Task: estimate the r²SCAN result for Ta₂O₅ (Pmm2, orthorhombic) (under uniaxial strain of +1% in the [001] direction, other dimensions fixed).
Answer: calculated energy gap 2.47 eV
Experimentally, unstrained Ta2O5 (phase not stated) has a band gap of 3.9 eV.

Task: estimate the MS2 result for Ag₂NiSn (Fm3̄m, cubic) (lattice fixed to that of Cu₂NiSn).
Answer: net spin moment 0.00 μB/atom

Q: What does LDA give for a freestanding sheet of ZrAsBr (remark: doubtful)?
A: The IP is 5.32 eV.

Q: What does r²SCAN give for vacancy-ordered double perovskite Rb2SnCl6 (Fm-3m)?
A: The a is 10.16 Å, the theoretical density is 3.185 g cm⁻³ and the average nearest-neighbor distance ⟨d_NN⟩ is 2.702 Å.
In the lab, it shows a = 10.12 Å (K2PtCl6 type (J11)).

Task: estimate the PBE result for Ti₃Co₃GeSi₂ (P6̄2m, hexagonal) ((0001)-plane biaxial strain: -0.8%).
Answer: (0001) out-of-plane strain 0.772 %

Task: estimate the PBE result for chalcopyrite MgSiN2 (I-42d) (-1.6% uniaxial strain along [001]).
Answer: mean transverse normal strain 0.609 %

Task: estimate the PBEsol result for SnSi₃S₈ (Pmmm, orthorhombic).
Answer: volume per atom 18.8 A^3/atom

Task: estimate the rigid-ion Morse (force field) result for GeSi3O8 (Immm) (at 8 GPa).
Answer: frequency of the lowest Γ-point optical mode (negative values denote imaginary frequencies) 241.3 cm-1